{"compound": "rhombohedral MoLiO2", "space_group": "R-3m", "method": "r2SCAN+U, at 0 K, by one route", "spontaneous polarisation [μC/cm²]": 0}
{"compound": "cubic BiRbO3", "space_group": "Pm-3m", "method": "r2SCAN+rVV10", "spin polarisation of the current, negative for the minority spin [%]": 0.00, "root-mean-square Fermi velocity [10⁵ m/s]": 2.66, "lowest plasma frequency of any direction [eV]": 2.49, "resistivity times mean free path [10⁻¹⁶ Ω m²]": 33.0, "resistivity times mean free path, along the best axis [10⁻¹⁶ Ω m²]": 33.0, "resistivity times mean free path, along the worst axis [10⁻¹⁶ Ω m²]": 33.0}
{"compound": "cubic PtLiSe", "space_group": "F-43m", "method": "r2SCAN+rVV10", "volume [Å³ per atom]": 17.0}
{"compound": "hexagonal GaLuO3", "space_group": "P63cm", "method": "DFT-HSE06", "calculated band gap [eV]": 4.62}
{"compound": "cubic Sn4S5", "space_group": "P213", "method": "r2SCAN+rVV10", "net moment [μB per atom]": 0.00}
{"compound": "hexagonal SrBa2C6F5", "space_group": "P-6m2", "method": "DFT-r2SCAN", "energy of formation [eV per atom]": -2.25}
{"compound": "orthorhombic Mn2ReB", "space_group": "Cmcm", "system": "(112) facet", "method": "DFT-r2SCAN", "surface energy [J/m²]": 2.69}
{"compound": "As2O2S", "space_group": "P21/c", "method": "DFT-HSE06", "calculated band gap [eV]": 3.31}
{"compound": "cubic Ga3Ag", "space_group": "Pm-3m", "system": "(111) facet", "method": "r2SCAN+rVV10", "surface energy [J/m²]": 0.46}
{"compound": "monoclinic AlCdCuTe3", "space_group": "Cm", "method": "derived from AMSET without the carriers' screening of phonons (r2SCAN's bands fitted to HSE06's, with spin-orbit coupling), and from the phonons' Boltzmann equation (r2SCAN+rVV10)", "peak figure of merit with holes at 600 K for the lattice scaled from 300 K": 0.25}
{"compound": "MoCrC2", "space_group": "P-6m2", "system": "(21-30) surface, no spin", "method": "DFT-r2SCAN", "surface energy [J/m²]": 3.37}
{"compound": "tetragonal ReWTa2", "space_group": "P4/mmm", "method": "DFT-r2SCAN", "net moment [μB per atom]": 0.00}